Calculated properties

With GGA-PBE, we obtain for Hf3TiSi2C6 (P31m) (remark: doubtful: it includes the strain energy of another functional's geometry) an energy of mixing from HfSiC2 and HfTiC2 in the P3m1 structure of 54.58 meV/atom.